DFT results

crystal  case  method  remark  result
bare silicon (001) wafer surface, 2×1 reconstructed  reaction SiH3CH3(g) → SiH2CH3* + H* (dissociative adsorption; SiH2CH3 goes to the Ge atom and H to the Si atom) at neighbouring atoms of two dimers in one row (bare Si and bare Ge), lateral cell area of 2.36 nm²  transition-state theory on r2SCAN+rVV10  this method missed its lab check on barriers; a state with two lone dangling bonds may have a lower, spin-polarized form  log10 of the surface reaction rate constant in s⁻¹, starting from the adsorbed state, at 800 °C 9.7; log10 of the surface reaction rate constant in s⁻¹, starting from the adsorbed state, at 1000 °C 10.1
low-cristobalite SiO2(101) with 4.9 single silanol groups per square nanometre  reaction O-AlMe(OiPr)* → O-AlHMe* + Me2C=O (β-hydride elimination; following O-H* + AlMe2(OiPr) → O-AlMe(OiPr)* + CH4; the grafted Al is bonded to one O and one OH of the surface), lateral cell area of 1.63 nm²  transition-state theory on HSE06-D3(BJ)//r2SCAN+rVV10  not checked against measurements; a higher saddle may lie on the way; the products lie above the transition state  log₁₀ of the first-order rate constant for barrier crossing at 100 °C, in s⁻¹ -17.6; log₁₀ of the first-order rate constant for barrier crossing at 200 °C, in s⁻¹ -11.0; log₁₀ of the first-order rate constant for barrier crossing at 300 °C, in s⁻¹ -6.7; log₁₀ of the first-order rate constant for barrier crossing at 400 °C, in s⁻¹ -3.7